{"formula": "F2 on clean Rh(111)", "case": "coverage 1.01 per nm², reacted: split into 2 × F (on Rh), 1 F-F bond opened", "xc": "rev-vdW-DF2", "shortest F_ads–Rh_surf bond distance [Å]": 2.22}